Relaxed structures from a DFT study of GaEt3 adsorbed on bare Ta(110)

They can include metastable forms and reference structures, such as a clean host or a free molecule. Learned potentials proposed many of the starting structures, and made any amorphous part.

A slab (C6GaH15Ta64), relaxed in r2SCAN+rVV10 with the first 32 atoms held:
86
Lattice="11.4097 0 0 -3.8032 10.7572 0 0 0 28" pbc="T T F"
Ta 0.951 1.345 5
Ta 3.803 1.345 5
Ta 6.656 1.345 5
Ta 9.508 1.345 5
Ta 0 4.034 5
Ta 2.852 4.034 5
Ta 5.705 4.034 5
Ta 8.557 4.034 5
Ta -0.951 6.723 5
Ta 1.902 6.723 5
Ta 4.754 6.723 5
Ta 7.606 6.723 5
Ta -1.902 9.412 5
Ta 0.951 9.412 5
Ta 3.803 9.412 5
Ta 6.656 9.412 5
Ta 0 0 7.329
Ta 2.852 0 7.329
Ta 5.705 0 7.329
Ta 8.557 0 7.329
Ta -0.951 2.689 7.329
Ta 1.902 2.689 7.329
Ta 4.754 2.689 7.329
Ta 7.606 2.689 7.329
Ta -1.902 5.379 7.329
Ta 0.951 5.379 7.329
Ta 3.803 5.379 7.329
Ta 6.656 5.379 7.329
Ta -2.852 8.068 7.329
Ta 0 8.068 7.329
Ta 2.852 8.068 7.329
Ta 5.705 8.068 7.329
Ta 0.959 1.347 9.615
Ta 3.8 1.339 9.636
Ta 6.662 1.345 9.648
Ta 9.518 1.337 9.646
Ta -0.001 4.038 9.644
Ta 2.852 4.026 9.629
Ta 5.699 4.031 9.632
Ta 1.893 6.723 9.639
Ta 0.961 9.415 9.648
Ta 8.554 4.043 9.652
Ta -0.951 6.727 9.666
Ta 4.76 6.725 9.675
Ta 7.609 6.743 9.678
Ta -1.901 9.418 9.653
Ta 3.811 9.414 9.656
Ta 6.667 9.403 9.67
Ta 3.795 5.349 11.849
Ta 6.635 5.403 11.832
Ta 0.014 0.02 11.867
Ta 2.849 -0.001 11.881
Ta 5.686 0.032 11.894
Ta 8.554 0.028 11.885
Ta -0.945 2.697 11.889
Ta 1.906 2.672 11.878
Ta 4.753 2.691 11.879
Ta 7.607 2.704 11.889
Ta -1.847 5.328 11.883
Ta 0.985 5.352 11.899
Ta 0.062 8.065 11.878
Ta 2.835 8.083 11.856
Ta -2.817 8.099 12.115
Ta 5.695 8.093 12.183
H -2.145 7.064 13.731
H 4.486 7.772 13.784
Ga 7.182 9.24 14.183
C -2.665 7.775 14.485
C 5.382 7.99 14.49
H 6.13 5.944 14.737
H -1.084 9.228 14.875
H 8.159 7.049 15.053
H 4.939 8.765 15.122
H 9.956 1.336 15.172
C 5.604 6.721 15.303
C -1.555 8.363 15.35
H -0.769 7.624 15.537
H 4.654 6.289 15.634
H 8.851 0.123 15.792
H 0.527 0.024 15.943
C 9.841 0.567 15.94
C 7.158 10.295 15.86
H 6.194 6.939 16.197
H -1.948 8.682 16.317
H 7.09 9.576 16.685
H 9.825 1.068 16.913

A slab (C6GaH15Ta64), relaxed in r2SCAN+rVV10 with the first 32 atoms held:
86
Lattice="11.4097 0 0 -3.8032 10.7572 0 0 0 28" pbc="T T F"
Ta 0.951 1.345 5
Ta 3.803 1.345 5
Ta 6.656 1.345 5
Ta 9.508 1.345 5
Ta 0 4.034 5
Ta 2.852 4.034 5
Ta 5.705 4.034 5
Ta 8.557 4.034 5
Ta -0.951 6.723 5
Ta 1.902 6.723 5
Ta 4.754 6.723 5
Ta 7.606 6.723 5
Ta -1.902 9.412 5
Ta 0.951 9.412 5
Ta 3.803 9.412 5
Ta 6.656 9.412 5
Ta 0 0 7.329
Ta 2.852 0 7.329
Ta 5.705 0 7.329
Ta 8.557 0 7.329
Ta -0.951 2.689 7.329
Ta 1.902 2.689 7.329
Ta 4.754 2.689 7.329
Ta 7.606 2.689 7.329
Ta -1.902 5.379 7.329
Ta 0.951 5.379 7.329
Ta 3.803 5.379 7.329
Ta 6.656 5.379 7.329
Ta -2.852 8.068 7.329
Ta 0 8.068 7.329
Ta 2.852 8.068 7.329
Ta 5.705 8.068 7.329
Ta 0.953 1.347 9.636
Ta 3.803 1.333 9.648
Ta 9.513 1.347 9.627
Ta 6.654 1.352 9.64
Ta 0.004 4.026 9.614
Ta 2.848 4.032 9.648
Ta 8.556 4.033 9.644
Ta -0.945 6.717 9.641
Ta -1.903 9.406 9.65
Ta 6.657 9.421 9.623
Ta 5.702 4.03 9.665
Ta 1.914 6.722 9.677
Ta 4.741 6.707 9.676
Ta 7.596 6.721 9.653
Ta 0.944 9.405 9.66
Ta 3.801 9.401 9.685
Ta 5.663 0.021 11.847
Ta 5.688 8.072 11.808
Ta 2.797 0.018 11.899
Ta 8.572 0.031 11.85
Ta 4.774 2.636 11.882
Ta -0.935 2.688 11.874
Ta 1.902 2.692 11.891
Ta 7.642 2.664 11.899
Ta 0.937 5.34 11.859
Ta 6.732 5.327 11.889
Ta 9.507 5.376 11.888
Ta -0.053 8.065 11.878
Ta 8.538 8.062 11.892
Ta 7.591 10.754 11.881
Ta 3.788 5.314 12.085
Ta 2.826 8.07 12.233
H 5.011 5.097 13.719
H 3.949 8.48 13.9
H 2.196 9.066 13.905
Ga 2.248 6.142 14.181
C 2.911 8.285 14.373
C 4.2 5.341 14.507
H 3.529 3.314 14.933
H 4.677 6.176 15.031
H -0.798 6.226 15.125
C 4.117 4.109 15.401
H 5.11 3.7 15.615
H 0 7.663 15.728
C 1.215 5.845 15.844
C 3.034 8.619 15.838
H 1.057 4.766 15.921
C -0.114 6.587 15.898
H 3.419 9.633 15.979
H 3.715 7.928 16.338
H 2.064 8.549 16.332
H 3.645 4.356 16.355
H 1.86 6.13 16.682
H -0.609 6.461 16.865

A slab (C6GaH15Ta64), relaxed in r2SCAN+rVV10 with the first 32 atoms held:
86
Lattice="11.4097 0 0 -3.8032 10.7572 0 0 0 28" pbc="T T F"
Ta 0.951 1.345 5
Ta 3.803 1.345 5
Ta 6.656 1.345 5
Ta 9.508 1.345 5
Ta 0 4.034 5
Ta 2.852 4.034 5
Ta 5.705 4.034 5
Ta 8.557 4.034 5
Ta -0.951 6.723 5
Ta 1.902 6.723 5
Ta 4.754 6.723 5
Ta 7.606 6.723 5
Ta -1.902 9.412 5
Ta 0.951 9.412 5
Ta 3.803 9.412 5
Ta 6.656 9.412 5
Ta 0 0 7.329
Ta 2.852 0 7.329
Ta 5.705 0 7.329
Ta 8.557 0 7.329
Ta -0.951 2.689 7.329
Ta 1.902 2.689 7.329
Ta 4.754 2.689 7.329
Ta 7.606 2.689 7.329
Ta -1.902 5.379 7.329
Ta 0.951 5.379 7.329
Ta 3.803 5.379 7.329
Ta 6.656 5.379 7.329
Ta -2.852 8.068 7.329
Ta 0 8.068 7.329
Ta 2.852 8.068 7.329
Ta 5.705 8.068 7.329
Ta 0.957 1.348 9.629
Ta 3.806 1.35 9.636
Ta 6.657 1.334 9.647
Ta 9.505 1.354 9.639
Ta -0.004 4.034 9.644
Ta 2.854 4.026 9.616
Ta 1.912 6.716 9.646
Ta -1.901 9.42 9.631
Ta 0.952 9.406 9.648
Ta 5.7 4.032 9.653
Ta 8.554 4.032 9.667
Ta -0.959 6.724 9.651
Ta 4.768 6.715 9.671
Ta 7.59 6.715 9.678
Ta 3.804 9.404 9.656
Ta 6.655 9.407 9.677
Ta 8.524 8.083 11.831
Ta 0.022 0.02 11.851
Ta 5.668 0.009 11.893
Ta 8.538 0.01 11.854
Ta 7.626 2.63 11.879
Ta -0.917 2.667 11.899
Ta 1.918 2.691 11.877
Ta 4.75 2.692 11.877
Ta -1.831 5.346 11.881
Ta 0.946 5.371 11.892
Ta 3.791 5.36 11.87
Ta -0.014 8.062 11.89
Ta 2.822 8.062 11.884
Ta -0.955 10.755 11.879
Ta 6.648 5.344 12.111
Ta 5.674 8.064 12.186
H 7.887 5.179 13.735
H 5.517 9.294 13.795
Ga 5.108 6.274 14.193
C 7.015 5.305 14.485
C 5.649 8.385 14.503
H 6.315 3.249 14.705
H 7.831 8.388 14.719
H 7.443 6.087 15.118
H 4.775 8.53 15.146
C 6.893 3.997 15.257
C 6.929 8.633 15.292
H 7.878 3.564 15.459
H 7.016 9.684 15.591
H 3.068 6.257 15.676
H 3.957 4.759 15.835
C 4.07 5.847 15.828
H 6.395 4.156 16.215
H 6.941 8.03 16.203
C 4.665 6.346 17.142
H 4.7 7.438 17.182
H 5.684 5.986 17.301
H 4.07 6.015 17.998

A slab (C6GaH15Ta64), relaxed in r2SCAN+rVV10 with the first 32 atoms held:
86
Lattice="11.4097 0 0 -3.8032 10.7572 0 0 0 28" pbc="T T F"
Ta 0.951 1.345 5
Ta 3.803 1.345 5
Ta 6.656 1.345 5
Ta 9.508 1.345 5
Ta 0 4.034 5
Ta 2.852 4.034 5
Ta 5.705 4.034 5
Ta 8.557 4.034 5
Ta -0.951 6.723 5
Ta 1.902 6.723 5
Ta 4.754 6.723 5
Ta 7.606 6.723 5
Ta -1.902 9.412 5
Ta 0.951 9.412 5
Ta 3.803 9.412 5
Ta 6.656 9.412 5
Ta 0 0 7.329
Ta 2.852 0 7.329
Ta 5.705 0 7.329
Ta 8.557 0 7.329
Ta -0.951 2.689 7.329
Ta 1.902 2.689 7.329
Ta 4.754 2.689 7.329
Ta 7.606 2.689 7.329
Ta -1.902 5.379 7.329
Ta 0.951 5.379 7.329
Ta 3.803 5.379 7.329
Ta 6.656 5.379 7.329
Ta -2.852 8.068 7.329
Ta 0 8.068 7.329
Ta 2.852 8.068 7.329
Ta 5.705 8.068 7.329
Ta 0.955 1.341 9.637
Ta 3.796 1.348 9.643
Ta 9.514 1.348 9.619
Ta 6.655 1.352 9.618
Ta 0.008 4.031 9.643
Ta 5.694 4.037 9.636
Ta -1.911 9.409 9.642
Ta 3.809 9.402 9.634
Ta 2.853 4.028 9.672
Ta 8.555 4.042 9.65
Ta -0.945 6.721 9.665
Ta 1.915 6.717 9.658
Ta 4.753 6.714 9.667
Ta 7.607 6.73 9.655
Ta 0.952 9.403 9.653
Ta 6.659 9.417 9.654
Ta -0.919 2.663 11.848
Ta 5.753 0.012 11.853
Ta 8.577 0.024 11.872
Ta 11.394 0.033 11.911
Ta 4.821 2.642 11.878
Ta 7.627 2.675 11.87
Ta 6.643 5.407 11.897
Ta 2.833 8.065 11.888
Ta 5.653 8.097 11.881
Ta 8.468 8.115 11.919
Ta -0.975 10.749 11.889
Ta 1.953 2.689 11.958
Ta 3.8 5.331 12.046
Ta 0.962 5.369 11.982
Ta 9.502 5.361 11.982
Ta -0.007 8.02 12.027
H 8.043 6.383 12.937
C -0.569 6.41 13.408
C 2.351 4.374 13.686
H -0.399 7.456 13.875
H 2.171 3.308 14.011
H 1.415 4.906 14.009
Ga 0.626 9.801 13.981
H 9.504 4.817 14.136
H 4.3 5.513 14.053
C -1.205 5.619 14.528
C 3.476 4.906 14.571
H 4.026 4.101 15.057
H -0.49 5.034 15.115
H -1.816 6.234 15.194
H 3.111 5.618 15.314
C 0.688 9.966 15.945
H 4.568 1.381 15.991
H 2.935 0.73 16.076
H 1.724 9.817 16.262
C 3.965 0.569 16.405
H 0.098 9.152 16.376
H 3.984 0.663 17.495

The free adsorbate (C6GaH15), relaxed in r2SCAN+rVV10:
22
C6GaH15
Ga 0.001 0.006 -0.024
C 2.925 -0.459 0.098
C 1.593 -1.14 -0.215
H 3.777 -1.131 -0.035
H 3.093 0.408 -0.544
H 2.957 -0.098 1.129
H 1.451 -2.024 0.417
H 1.592 -1.531 -1.24
C -1.097 2.693 0.571
C 0.209 1.912 0.433
H -1.734 2.275 1.355
H -0.929 3.745 0.819
H -1.679 2.668 -0.353
H 0.851 2.366 -0.331
H 0.795 1.971 1.358
C -1.832 -2.253 -0.588
C -1.797 -0.751 -0.306
H -1.252 -2.507 -1.478
H -1.408 -2.826 0.239
H -2.849 -2.621 -0.748
H -2.407 -0.507 0.572
H -2.262 -0.193 -1.128

A slab (C6GaH15Ta64), relaxed in rev-vdW-DF2 with the first 32 atoms held:
86
Lattice="11.4314 0 0 -3.8105 10.7776 0 0 0 28.0532" pbc="T T F"
Ta 0.953 1.348 5.01
Ta 3.81 1.348 5.01
Ta 6.669 1.348 5.01
Ta 9.526 1.348 5.01
Ta 0 4.042 5.01
Ta 2.857 4.042 5.01
Ta 5.716 4.042 5.01
Ta 8.573 4.042 5.01
Ta -0.953 6.736 5.01
Ta 1.906 6.736 5.01
Ta 4.763 6.736 5.01
Ta 7.621 6.736 5.01
Ta -1.906 9.43 5.01
Ta 0.953 9.43 5.01
Ta 3.81 9.43 5.01
Ta 6.669 9.43 5.01
Ta 0 0 7.343
Ta 2.857 0 7.343
Ta 5.716 0 7.343
Ta 8.573 0 7.343
Ta -0.953 2.694 7.343
Ta 1.906 2.694 7.343
Ta 4.763 2.694 7.343
Ta 7.621 2.694 7.343
Ta -1.906 5.389 7.343
Ta 0.953 5.389 7.343
Ta 3.81 5.389 7.343
Ta 6.669 5.389 7.343
Ta -2.857 8.083 7.343
Ta 0 8.083 7.343
Ta 2.857 8.083 7.343
Ta 5.716 8.083 7.343
Ta 0.961 1.349 9.634
Ta 2.858 4.038 9.649
Ta 3.808 1.344 9.655
Ta 6.676 1.346 9.668
Ta 9.535 1.336 9.665
Ta -0.002 4.046 9.663
Ta 5.711 4.042 9.65
Ta 8.57 4.05 9.669
Ta -0.956 6.741 9.687
Ta 1.896 6.737 9.655
Ta 4.77 6.742 9.691
Ta 7.622 6.759 9.698
Ta -1.907 9.433 9.673
Ta 0.963 9.431 9.666
Ta 3.822 9.43 9.679
Ta 6.681 9.415 9.693
Ta 0.014 0.013 11.886
Ta 2.854 0.001 11.897
Ta 5.7 0.027 11.912
Ta 8.571 0.029 11.909
Ta -0.947 2.699 11.904
Ta 1.909 2.679 11.893
Ta 4.761 2.698 11.895
Ta 7.621 2.706 11.905
Ta -1.856 5.335 11.898
Ta 0.982 5.368 11.915
Ta 3.809 5.37 11.87
Ta 6.646 5.418 11.857
Ta 0.054 8.086 11.894
Ta 2.839 8.091 11.871
Ta -2.832 8.104 12.128
Ta 5.707 8.103 12.209
H -2.187 7.026 13.758
H 4.481 7.833 13.835
Ga 7.214 9.264 14.219
C -2.662 7.765 14.52
C 5.377 8.052 14.545
H 6.07 5.985 14.831
H -1.002 9.157 14.858
H 8.16 7.062 15.108
H 10.041 1.377 15.174
H 4.941 8.858 15.158
C 5.578 6.797 15.393
C -1.517 8.323 15.363
H -0.759 7.548 15.569
H 4.615 6.401 15.758
H 0.619 0.054 15.93
H 8.946 0.195 15.904
C 7.247 10.36 15.89
C 9.954 0.634 15.982
H 6.196 7.021 16.277
H -1.886 8.691 16.332
H 7.191 9.65 16.733
H 9.995 1.177 16.941

A slab (C6GaH15Ta64), relaxed in vdW-DF2 with the first 32 atoms held:
86
Lattice="11.7143 0 0 -3.9048 11.0444 0 0 0 28.7476" pbc="T T F"
Ta 0.976 1.381 5.134
Ta 3.905 1.381 5.134
Ta 6.834 1.381 5.134
Ta 9.762 1.381 5.134
Ta 0 4.142 5.134
Ta 2.928 4.142 5.134
Ta 5.857 4.142 5.134
Ta 8.786 4.142 5.134
Ta -0.976 6.902 5.134
Ta 1.953 6.902 5.134
Ta 4.881 6.902 5.134
Ta 7.809 6.902 5.134
Ta -1.953 9.663 5.134
Ta 0.976 9.663 5.134
Ta 3.905 9.663 5.134
Ta 6.834 9.663 5.134
Ta 0 0 7.525
Ta 2.928 0 7.525
Ta 5.857 0 7.525
Ta 8.786 0 7.525
Ta -0.976 2.761 7.525
Ta 1.953 2.761 7.525
Ta 4.881 2.761 7.525
Ta 7.809 2.761 7.525
Ta -1.953 5.523 7.525
Ta 0.976 5.523 7.525
Ta 3.905 5.523 7.525
Ta 6.834 5.523 7.525
Ta -2.928 8.283 7.525
Ta 0 8.283 7.525
Ta 2.928 8.283 7.525
Ta 5.857 8.283 7.525
Ta 0.979 1.381 9.885
Ta 3.898 1.371 9.898
Ta 6.827 1.38 9.906
Ta 9.762 1.383 9.888
Ta 0.002 4.144 9.901
Ta 2.932 4.136 9.883
Ta 5.853 4.146 9.894
Ta 8.787 4.149 9.902
Ta -0.968 6.907 9.914
Ta 1.956 6.905 9.902
Ta 4.888 6.914 9.947
Ta 7.816 6.918 9.903
Ta -1.956 9.665 9.926
Ta 0.978 9.656 9.909
Ta 3.905 9.658 9.925
Ta 6.833 9.654 9.917
Ta 6.867 5.551 12.137
Ta 8.742 0.087 12.151
Ta 1.97 2.76 12.177
Ta 4.877 2.754 12.179
Ta 7.803 2.779 12.189
Ta 10.732 2.755 12.183
Ta -1.904 5.481 12.178
Ta 0.992 5.524 12.189
Ta 3.911 5.452 12.172
Ta 0.057 8.274 12.192
Ta -3.892 11.021 12.196
Ta -1.005 11.041 12.233
Ta 1.903 11.041 12.193
Ta 2.955 8.283 12.269
Ta 8.779 8.294 12.287
Ta 5.834 8.333 12.361
C 4.449 8.17 14.34
H 3.395 8.467 14.539
Ga -3.247 9.754 14.643
H 9.178 7.071 14.688
H 5.001 9.048 14.717
H 4.165 6.078 14.984
H 5.815 6.664 15.196
C 4.763 6.957 15.257
C -2.616 7.892 15.413
H 0.335 1.906 15.545
H -0.463 8.298 15.53
H 10.426 1.231 15.644
C -0.315 1.26 16.142
H 8.268 7.619 16.075
C -1.292 8.028 16.194
H 4.544 7.183 16.308
C -3.623 10.898 16.305
H -1.019 7.087 16.684
H -2.658 10.946 16.821
H 7.437 10.265 16.916
H -1.356 8.797 16.968
H -0.457 1.747 17.113

A slab (C6GaH15Ta64), relaxed in rev-vdW-DF2 with the first 32 atoms held:
86
Lattice="11.4314 0 0 -3.8105 10.7776 0 0 0 28.0532" pbc="T T F"
Ta 0.953 1.348 5.01
Ta 3.81 1.348 5.01
Ta 6.669 1.348 5.01
Ta 9.526 1.348 5.01
Ta 0 4.042 5.01
Ta 2.857 4.042 5.01
Ta 5.716 4.042 5.01
Ta 8.573 4.042 5.01
Ta -0.953 6.736 5.01
Ta 1.906 6.736 5.01
Ta 4.763 6.736 5.01
Ta 7.621 6.736 5.01
Ta -1.906 9.43 5.01
Ta 0.953 9.43 5.01
Ta 3.81 9.43 5.01
Ta 6.669 9.43 5.01
Ta 0 0 7.343
Ta 2.857 0 7.343
Ta 5.716 0 7.343
Ta 8.573 0 7.343
Ta -0.953 2.694 7.343
Ta 1.906 2.694 7.343
Ta 4.763 2.694 7.343
Ta 7.621 2.694 7.343
Ta -1.906 5.389 7.343
Ta 0.953 5.389 7.343
Ta 3.81 5.389 7.343
Ta 6.669 5.389 7.343
Ta -2.857 8.083 7.343
Ta 0 8.083 7.343
Ta 2.857 8.083 7.343
Ta 5.716 8.083 7.343
Ta 6.669 1.356 9.634
Ta 9.533 1.351 9.639
Ta 0.958 1.342 9.653
Ta 3.801 1.352 9.663
Ta 0.01 4.04 9.665
Ta 2.859 4.038 9.691
Ta 5.701 4.047 9.656
Ta 8.574 4.051 9.669
Ta -0.947 6.732 9.687
Ta 1.916 6.728 9.682
Ta 4.76 6.724 9.683
Ta 7.622 6.741 9.677
Ta -1.912 9.427 9.663
Ta 0.953 9.419 9.669
Ta 3.815 9.418 9.652
Ta 6.672 9.432 9.675
Ta -0.009 0.036 11.922
Ta 5.76 0.007 11.869
Ta 8.587 0.021 11.887
Ta 4.832 2.65 11.897
Ta -0.926 2.678 11.866
Ta 7.642 2.68 11.886
Ta 6.653 5.413 11.918
Ta 2.836 8.08 11.91
Ta 5.661 8.102 11.898
Ta 8.481 8.134 11.939
Ta -0.976 10.768 11.912
Ta 1.963 2.689 11.972
Ta 0.956 5.378 12.005
Ta 9.521 5.379 11.995
Ta 3.802 5.342 12.053
Ta -0.013 8.034 12.051
H 8.065 6.394 12.966
C -0.559 6.413 13.443
C 2.359 4.378 13.712
H -0.383 7.469 13.908
H 2.173 3.304 14.033
H 1.416 4.913 14.04
Ga 0.612 9.832 14.027
H 4.319 5.507 14.083
H 9.527 4.834 14.2
C 3.488 4.904 14.605
C -1.194 5.638 14.582
H 4.036 4.087 15.094
H -0.469 5.057 15.177
H -1.798 6.273 15.251
H 3.121 5.62 15.356
H 5.054 1.379 16.001
C 0.755 10.026 16.005
H 3.32 1.042 16.158
H 1.76 9.682 16.295
C 4.322 0.692 16.454
H 0.026 9.338 16.462
H 4.399 0.797 17.549

A slab (C6GaH15Ta64), relaxed in vdW-DF2 with the first 32 atoms held:
86
Lattice="11.7143 0 0 -3.9048 11.0444 0 0 0 28.7476" pbc="T T F"
Ta 0.976 1.381 5.134
Ta 3.905 1.381 5.134
Ta 6.834 1.381 5.134
Ta 9.762 1.381 5.134
Ta 0 4.142 5.134
Ta 2.928 4.142 5.134
Ta 5.857 4.142 5.134
Ta 8.786 4.142 5.134
Ta -0.976 6.902 5.134
Ta 1.953 6.902 5.134
Ta 4.881 6.902 5.134
Ta 7.809 6.902 5.134
Ta -1.953 9.663 5.134
Ta 0.976 9.663 5.134
Ta 3.905 9.663 5.134
Ta 6.834 9.663 5.134
Ta 0 0 7.525
Ta 2.928 0 7.525
Ta 5.857 0 7.525
Ta 8.786 0 7.525
Ta -0.976 2.761 7.525
Ta 1.953 2.761 7.525
Ta 4.881 2.761 7.525
Ta 7.809 2.761 7.525
Ta -1.953 5.523 7.525
Ta 0.976 5.523 7.525
Ta 3.905 5.523 7.525
Ta 6.834 5.523 7.525
Ta -2.928 8.283 7.525
Ta 0 8.283 7.525
Ta 2.928 8.283 7.525
Ta 5.857 8.283 7.525
Ta 0.986 1.375 9.893
Ta 3.896 1.384 9.905
Ta 6.839 1.39 9.885
Ta 9.771 1.388 9.879
Ta 0.012 4.141 9.898
Ta 2.932 4.138 9.942
Ta 5.847 4.146 9.891
Ta 8.79 4.14 9.889
Ta -0.965 6.898 9.926
Ta 1.96 6.894 9.919
Ta 4.875 6.884 9.923
Ta 7.804 6.913 9.904
Ta -1.964 9.661 9.904
Ta 0.982 9.654 9.905
Ta 3.91 9.655 9.89
Ta 6.835 9.67 9.912
Ta -0.003 0.027 12.2
Ta 8.793 0.032 12.174
Ta -0.952 2.748 12.162
Ta 4.962 2.711 12.172
Ta 7.842 2.751 12.189
Ta 6.828 5.55 12.207
Ta 9.761 5.475 12.228
Ta 2.932 8.272 12.187
Ta 5.81 8.305 12.178
Ta 8.677 8.322 12.226
Ta -1.006 11.034 12.201
Ta 1.993 11.028 12.188
Ta 2.003 2.759 12.258
Ta 0.949 5.543 12.296
Ta 3.892 5.466 12.319
Ta 0.059 8.27 12.323
H 8.309 6.498 13.247
C -0.594 6.543 13.767
H -0.928 7.636 13.921
C 2.426 4.472 14.126
H 2.194 3.415 14.403
H 1.516 5.012 14.443
Ga 0.543 10.173 14.416
H 4.288 5.643 14.636
C 3.564 4.926 15.085
C -0.679 6.07 15.245
H -0.573 4.986 15.331
H 4.156 4.075 15.423
H -1.646 6.333 15.69
H 0.101 6.54 15.86
H 3.161 5.456 15.954
C 0.587 10.268 16.45
H 4.493 1.41 16.618
H 2.881 0.696 16.681
H 0.016 9.412 16.824
H 1.628 10.131 16.755
C 3.921 0.554 16.988
H 3.95 0.586 18.081
